## La<sub>4</sub>Pt<sub>6</sub>ZnHgSn<sub>8</sub> [I-42m, #121]
DFT-PBEsol results
calculated energy gap: 0.00 eV

## Hf<sub>6</sub>C<sub>3</sub>N<sub>2</sub>O [C2/m, #12], (100) facet, t<sub>film</sub> = 20.5 Å
DFT-HSE06 results
calculated energy gap: 0.00 eV

## Rh<sub>2</sub>Au<sub>3</sub>Zn<sub>4</sub> [P-3m1, #164], (10-10) facet, t<sub>film</sub> = 11.1 Å
DFT-HSE06 results
calculated energy gap: 0.00 eV

## Sc<sub>4</sub>Rh<sub>2</sub>Ga [R-3m, #166], (0001) facet, t<sub>film</sub> = 14.5 Å
DFT-r2SCAN results
calculated energy gap: 0.00 eV

## Rb<sub>2</sub>Cu<sub>2</sub>ZrS<sub>4</sub> [C2/m, #12]
DFT (LDA) results
calculated energy gap: 0.00 eV

## Mo3Ge2Si4 [I4/mmm], (101) surface, 9.6 Å film
DFT-HSE06 results
calculated energy gap: 0.00 eV

## Zr<sub>2</sub>CoRuSi<sub>2</sub> [C2/m, #12]
DFT-r2SCAN results
calculated energy gap: 0.00 eV

## Na<sub>6</sub>OTe<sub>2</sub> [P-3m1, #164], (10-10) facet, t<sub>film</sub> = 11.8 Å
HSE12s results
calculated energy gap: 2.00 eV